r²SCAN run on Nb4CuC3Bi in P3m1 finished: crystal density = 8.83 g/cm3, energy above the convex hull of competing phases = 159 meV per atom, cohesion energy = 6.45 eV atom⁻¹, density of states at the Fermi level = 0.59 per eV per atom
r²SCAN run on rhombohedral Ti₃Cr₂Tc₂ in R3̄m, (011̄2) slab finished: surface energy σ = 2.52 J/m2
r²SCAN run on rhombohedral RhPdCu₃Be₅ in R3m, (112̄0) slab (remark: on (11−20), next to Be, Cu and Rh) finished: final-state energy for H₂ dissociation onto adjacent sites (r2SCAN) = -1.29 eV
r²SCAN run on orthorhombic CoGeO₄ in Cmmm, (110) slab finished: surface energy σ = 1.18 J/m2